HfTaS2Se2 (space group C2/m) (-2.25% biaxial strain in the (100) plane) was studied in rev-vdW-DF2, where its average DOS within approximately ±0.2 eV of the Fermi level equals 0.340 states/eV per atom, its E_strain equals 12.33 meV per atom and its mean in-plane stress (negative in compression) equals -4.056 GPa.